crystal, system, functional, remark, spin moment change Δms of the FM slab on coating [μB per molecule]
bare Co(0001) surface, "ordered monolayer of the phosphonic acid C12H27O3P (R-PO(OH)2 → RPO3* + H2, R = dodecyl), surface density 4.76 molecules per nm², 1 in each cell", r2SCAN+rVV10 on rev-vdW-DF2 geometries, not checked against measurements; uncertain by about 0.2 μB, 0.9